Q: What does LDA give for γ-CuI [F-43m]?
A: The highest phonon at Γ with LO-TO splitting is 165 cm⁻¹ and the LO phonon at Γ is 165 cm⁻¹.
As measured, it has a zone-centre LO phonon of 18.7 meV (zincblende, 4 K).

Q: What does PBEsol, harmonic, on the crystal relaxed again in that give for orthorhombic Sb2Se3 [Pnma]?
A: The highest phonon at Γ with LO-TO splitting is 215 cm⁻¹.

Q: What does B3LYP give for rock-salt LiCl [Fm-3m]?
A: The highest phonon at Γ with LO-TO splitting is 380 cm⁻¹ and the LO phonon at Γ is 380 cm⁻¹.
In the lab, it shows a zone-centre LO phonon of 398 cm⁻¹ (derived from TO frequency and measured dielectric constants, Lyddane-Sachs-Teller relation).

Q: What does r2SCAN give for rock-salt KI?
A: The highest phonon at Γ with LO-TO splitting is 137 cm⁻¹ and the LO phonon at Γ is 137 cm⁻¹.
As measured, it has a zone-centre LO phonon of 139 cm⁻¹ (cubic).

Task: estimate the r²SCAN0 result for orthorhombic Al2W3O12.
Answer: highest phonon at Γ with LO-TO splitting 1102 cm⁻¹

Q: What does r²SCAN+rVV10 give for tetragonal KCuF3 [I4/mcm] (remark: with HSE06's ε∞)?
A: The highest phonon at Γ with LO-TO splitting is 576 cm⁻¹.

Q: What does LDA give for wurtzite CdSe [P63mc]?
A: The highest phonon at Γ with LO-TO splitting is 205 cm⁻¹.
In the lab, CdSe (P63mc) shows a zone-centre LO phonon of 209 cm⁻¹ (wurtzite, A1).

Task: estimate the HSE06+D3 result for trigonal Li2ZrF6.
Answer: highest phonon at Γ with LO-TO splitting 645 cm⁻¹

Task: estimate the SCAN result for rock-salt YbTe (remark: the same as without the splitting, since it is a metal in SCAN).
Answer: highest phonon at Γ with LO-TO splitting 118 cm⁻¹
In the lab, it shows a zone-centre LO phonon of 145 cm⁻¹ (IR).

Q: What does B3LYP give for rock-salt InTe (remark: the same as without the splitting, since it is a metal in B3LYP)?
A: The highest phonon at Γ with LO-TO splitting is 56.2 cm⁻¹.

Task: estimate the r²SCAN+D4 result for 1T-TiSe2 (remark: the same as without the splitting, since it is a metal in r²SCAN+D4).
Answer: highest phonon at Γ with LO-TO splitting 301 cm⁻¹

Task: estimate the optB86b-vdW result for tetragonal CuFeS2 (copper iron sulfide) [I-42d] (remark: the same as without the splitting, since it is a metal in optB86b-vdW).
Answer: highest phonon at Γ with LO-TO splitting 371 cm⁻¹